We ran r2SCAN on simple cubic silicon (initial structure: R-3m) and found that its DOS near E_F (about ±0.4 eV) is 0.417 states/eV per atom.
When Co2N (dicobalt nitride) [Pnnm] is calculated with PBEsol, the DOS near E_F (about ±0.4 eV) is 0.866 states/eV per atom, the Hill-averaged shear modulus G_H is 99.18 GPa, the isotropic Young's modulus in the Voigt–Reuss–Hill (VRH) scheme is 266.0 GPa, the ν_H is 0.341, the longitudinal sound velocity v_l (polycrystalline) is 7.046 km/s and the v_t (polycrystal) is 3.460 km/s.